Simulation summary

HgScAu (P63/mmc) by r2SCAN => E_f -0.62 eV atom⁻¹
LiHg9 (Pmmm), with the lattice vectors of Ag9Li by PBEsol (remark: doubtful) => DOS within ~0.2 eV of E_F 0.302 states/eV per atom